Computed values

r²SCAN run on Sc2Be2C2S in R-3m finished: G = 122 GPa, Young's modulus of elasticity = 288 GPa